Within r²SCAN+rVV10, GeSeS (P21/c) is found to have a Λ50 at 300 K (phonon BTE, r2SCAN) of 29.2 nm and a 4-phonon to total scattering rate ratio for heat-carrying modes (phonon BTE, r2SCAN, 300 K) of 11.3 %.
Within r²SCAN, BaSr2UN4 (Fmm2) is found to have an incompressibility of 77 GPa.
Within r²SCAN's bands fitted to HSE06's (with spin-orbit coupling), Ga2SiTe (I-42d) (temperature: 600, bands: hse06, doping: 19) is found to have a HSE06+SOC band gap of the bands used (negative for band overlap) of 1.31 eV.
Within r²SCAN, a (1 0 1)-oriented CsTe4 surface (P21/c) is found to have an E_surf of 0.2 J/m^2.
RbPd2Tl9 (P6/mmm) was studied in r²SCAN, where its magnetic moment equals 0.0 μ_B/atom.
C40 tantalum disilicide was studied in Ziman's formula (on r²SCAN's electron-phonon coupling, with PBEsol's spin-orbit correction), where its d ln ρe-ph/dT at T = 300 K (r2SCAN, SOC-corrected where applicable) equals 0.397 % per K.
a (10-11)-oriented lead metastannate surface (R-3) was studied in r²SCAN+rVV10, where its E_surf equals 0.4 J/m^2.
Within r²SCAN, Sr5Ta4O15 (P-3c1) is found to have a ρ of 7.27 g/cc, a formation energy with respect to competing phases of -15 meV/atom and a cohesive energy (E_coh) of 6.80 eV/atom.
Within r²SCAN, Li8As2Te (Immm) is found to have a mean atomic volume of 17 Å3/atom.
TiTa6Mo5 (P4/mmm) was studied in r²SCAN+rVV10, where its ρ equals 13.46 g/cc, its formation energy with respect to competing phases equals 30 meV/atom, its cohesive energy (E_coh) equals 7.22 eV/atom and its density of states at the Fermi level equals 1.03 per eV per atom.
Within r²SCAN, a (20-21)-oriented HfTa2 surface (P63/mmc) is found to have an E_surf of 2.3 J/m^2.
a (1 0 3)-oriented HfTiIr surface (Imma) was studied in r²SCAN, where its workfunction equals 3.9 eV.
Within HSE06, beta-La2WO6 (P212121) is found to have a calculated smallest valence-to-conduction band separation at the same k-point of 4.88 eV, a calculated SOC-corrected band gap of 4.74 eV, a ρ of 7.43 g/cc and a formation energy with respect to competing phases of 23 meV/atom.
strontium orthogermanate (I4/mmm) was studied in r²SCAN, where its ρ equals 5.70 g/cc, its formation energy with respect to competing phases equals 75 meV/atom and its cohesive energy (E_coh) equals 5.36 eV/atom.
Within Boltzmann equation in r²SCAN, LiGe2N3 (Cmc21) is found to have an off-diagonal fraction κOD/κL at 300 K (BTE, r2SCAN) of 0.35 %, a r2SCAN Boltzmann-transport lattice thermal conductivity anisotropy (highest/lowest direction) at 300 K of 1.47, a minimum over directions of the r2SCAN lattice thermal conductivity (LTC) at 300 K of 42.1 W/mK, a mean fractional phonon linewidth at T = 300 K from r²SCAN Boltzmann transport calculations of 0.44 % and a directionally averaged lattice thermal conductivity κL at 300 K from the r2SCAN phonon BTE of 52.50 W/mK.
tetragonal germanium dioxide was studied in r²SCAN, from the elastic constants, where its longitudinal sound velocity vl (polycrystalline average) equals 8.50 km/s, its transverse elastic wave velocity vt of the polycrystalline material equals 4.89 km/s and its θD from the elastic constants Cij equals 755 K. Measurements on GeO2 (P42/mnm) find a longitudinal speed of sound of 8.56 km/s (rutile, 298 K), a transverse speed of sound of 4.902 km/s (rutile, 293 K, Hill average of single-crystal elastic constants, ultrasonic pulse) and a Debye temperature of 870 K (tetragonal).